At the r2SCAN+rVV10 level, Ba2MnZrS5 [Cmc21] shows a nearest neighbours (Mn–S) of 2.32 Å, a nearest neighbours (Zr–S) of 2.47 Å and a nearest neighbours (Ba–S) of 3.04 Å.
At the r²SCAN level, Ag4GeTe3 [Cc] shows a r2SCAN gap without the coupling of 0.32 eV.